Simulation summary

Li2CuAs(0001) in No. 194 by r2SCAN+rVV10 -> surface formation energy 0.53 J m⁻²
Nb5S8(10-12) in No. 194 by r2SCAN -> surface formation energy 1.12 J m⁻²
CaRh2Si(10-12) in No. 194 by r2SCAN -> surface formation energy 1.57 J m⁻²
Ti2SiC(10-11) in No. 194 by PBEsol -> surface formation energy 2.42 J m⁻²
pyrochlore Y2Ti2O7 in Fd-3m, (111) surface by r2SCAN (remark: may be polar) -> surface formation energy 1.45 J m⁻²
Cu5Al3 in Cmmm, (001) surface by r2SCAN -> surface formation energy 1.41 J m⁻²
LiPd2Ag3(010) in No. 65 by r2SCAN -> surface formation energy 1.19 J m⁻²
SmNi3Zn9(11-1) in No. 12, spin-paired calculation by r2SCAN -> surface formation energy 1.39 J m⁻²
Sc2NiSi3(113) in No. 69, spin-paired calculation by r2SCAN -> surface formation energy 1.48 J m⁻²
rhombohedral Y2Fe17(11-23) by r2SCAN -> surface formation energy 2.04 J m⁻²
CaTiMo(PO4)3(01-12) in No. 161 by r2SCAN+U -> surface formation energy 0.86 J m⁻²
YRhGa(101) in No. 62 by r2SCAN -> surface formation energy 1.32 J m⁻²